La4AsTe2Se [P2/m] was studied in r2SCAN+rVV10, where its ΔHf equals -1.99 eV/atom.
Within r2SCAN, CrCo2Zn [P4/mmm] is found to have an optical reflectivity R at 450 nm of 60 %, an optical reflectivity R at 550 nm of 60 %, an optical reflectivity R at 633 nm of 60 % and an optical reflectivity R at 650 nm of 59 %.
Within r2SCAN, antiperovskite Y3TlC is found to have a ΔHf of -0.64 eV/atom.
Sr2MnMoO6 [I4/m] was studied in r2SCAN+U, where its E(VB) − E(VB−1) in the spin channel of the valence-band maximum equals 0.44 eV.
Within r2SCAN, Hf2PdZn6 [P-3m1] is found to have an EFG tensor eigenvalue Vzz for Hf of 13.9 ×10²¹ V/m², a Hf-site field-gradient asymmetry parameter of 0.00, a magnitude of CQ(Hf) of 1132 MHz, a max. NQR freq. (Hf) of 242 MHz, an EFG tensor eigenvalue Vzz for Pd of 1.96 ×10²¹ V/m² and a Pd-site field-gradient asymmetry parameter of 0.00.
Within r2SCAN+rVV10, C8H20AuClN4O2 [C2/c] is found to have a 2p orbital population per N atom (occupied states) of 3.6, a normalized first moment of the occupied N 2p projected density of states about the VBM of -5.11 eV, a 1s orbital population per H atom (occupied states) of 0.6, a normalized first moment of the occupied H 1s projected density of states about the VBM of -5.36 eV, a 5d orbital population per Au atom (occupied states) of 9.5 and a normalized first moment of the occupied Au 5d projected density of states about the VBM of -1.83 eV.
Within r2SCAN, ScRhCu2 [I4/mmm] is found to have an orbital-resolved DOS at EF for Sc 3d (eV⁻¹ per Sc atom) of 0.39, an orbital-resolved DOS at EF for Rh 4d (eV⁻¹ per Rh atom) of 0.21 and an orbital-resolved DOS at EF for Cu 3d (eV⁻¹ per Cu atom) of 0.041.
Nb3B2S [P63/mmc] was studied in r2SCAN, where its average Bader charge of Nb equals 1.43 e, its average Bader charge of B equals -1.54 e and its average Bader charge of S equals -1.22 e.
The 193Ir Mössbauer spectrum of Zr2Ir3Pt3 [Pmmm] was studied in r2SCAN, where its ⟨δ⟩ relative to Ir metal equals 0.20 mm/s.
Zr2NiGa3 [Cm] was studied in r2SCAN, where its calculated VBM–CBM gap equals 0.00 eV.
Ba4Sb2SiS11 [Cmc21] was studied in r2SCAN+rVV10 shifted to the HSE06 gap, where its n∞ equals 2.47, its clamped-ion dielectric permittivity ε(∞) equals 6.09, its 589 nm refractive index equals 2.66, its static electronic birefringence equals 0.103, its Δn at 589 nm equals 0.151 and its energy at which direct absorption first reaches 1 per micrometre equals 2.70 eV.
Within r2SCAN, Zr2NiSi2 [C2/m] is found to have a mean atomic volume of 16.0 Å^3/atom.
Within r2SCAN, MoRhSi [Pnma] (remark: metallic, and in good metals electrons carry most of the heat) is found to have a bulk-to-shear modulus ratio of 2.12, a vl of 6.71 km s⁻¹, a transverse acoustic velocity of 3.61 km s⁻¹, an average speed of sound of 4.03 km s⁻¹, a ΘD of 499 K and a minimum lattice contribution to the thermal conductivity of 1.3 W/(m·K).
Ba2Sn3Ge [Pmm2] was studied in r2SCAN, where its EFG tensor eigenvalue Vzz for Ge equals -7.14 ×10²¹ V/m², its Ge-site field-gradient asymmetry parameter equals 0.81, its magnitude of CQ(Ge) equals 33.8 MHz and its max. NQR freq. (Ge) equals 5.33 MHz.
cryolite-type Na3CuF6 [P21/c] was studied in r2SCAN, where its hole effective mass along the b axis equals 32 m₀.
Within r2SCAN, Zr5Si3S [P63/mcm] is found to have an unscreened intraband plasma energy of 2.64 eV, a minimum unscreened plasma energy over polarizations of 2.31 eV, a lowest volume plasmon energy Ep of 18.12 eV, a percentage of solar radiation absorbed by an opaque slab of 48 %, a luminous transmittance of a 10 nm thick film of 24 % and a width of the hyperbolic frequency range of 0.00 eV.